First-principles data

| Crystal | Symmetry | Case | Method | Remark | γ_surf [J m-2] |
|---|---|---|---|---|---|
| Ru(10-10) slab | - | 4.7 Å thick film | PBEsol | - | 3.24 |
| Pb3S2Se(110) slab | No. 139 | 9.0 Å thick film | LAK | doubtful: it includes the strain energy of another functional's geometry | 0.25 |
| tetrataenite (NiFe) | - | (110)-oriented surface, 7.1 Å thick film | EAM (force field) | - | 1.70 |
| ThAg2(11-20) slab | No. 191 | 12.0 Å thick film | r²SCAN+SOC | doubtful: it includes the strain energy of another functional's geometry | 1.39 |
| ordered RuGe0.5Si0.5(100) slab | No. 4 | 14.3 Å thick film | PET-OMAD-S (machine-learned potential) | - | 2.05 |
| TiCrCN | R3m | (11-20) surface, 5.9 Å film | MACE-MPA-0 (machine-learned potential) | not the ground state | 2.33 |
| InGaAlAs3 | Imm2 | (010) surface, 6.2 Å film | r2SCAN | - | 0.75 |
| MgPtO2(11-20) slab | No. 166 | 5.9 Å thick film | MACE-MPA-0 (machine-learned potential) | - | 0.89 |
| ordered In0.4Ga0.6As(100) slab | No. 44 | 8.4 Å thick film | MACE-MPA-0 (machine-learned potential) | - | 0.48 |
| ordered Sc0.5In0.5N(110) slab | No. 123 | 4.5 Å thick film | LDA | - | 1.15 |
| GaSb(110) slab | - | 8.8 Å thick film | LDA | doubtful: it includes the strain energy of another functional's geometry | 0.63 |
| WSiC2(11-20) slab | No. 160 | 7.7 Å thick film | rev-vdW-DF2 | doubtful: it includes the strain energy of another functional's geometry | 2.30 |